DFT results

compound & theory & remark & energy difference between the substitutional Ge–vacancy pair on Au sites and the most stable state of Ge there [eV] & relative energy of the Ge interstitial or interstitialcy, referenced to the most stable Ge state there [eV] \\
\hline
Ge diffusion within the Σ5 symmetric tilt grain boundary with (310) boundary plane and [001] tilt axis in fcc Au & RPBE & the same calculation in r2SCAN missed its lab check & 0.08 & 0.14 \\